Calculated properties

formula; theory; remark; rate per path of descending the step by exchange (25 °C) [s⁻¹]; rate per path of descending the step by exchange (100 °C) [s⁻¹]; rate per path of descending the step by exchange (250 °C) [s⁻¹]; rate per path of descending the step by exchange (400 °C) [s⁻¹]
a single Hf adatom at a close-packed step of Ta(110); transition-state theory on PBEsol; "the same calculation in r2SCAN+rVV10 missed its lab check on barriers; the prefactor is assumed, and may be tenfold off"; 390; 33000; 5e+06; 8.1e+07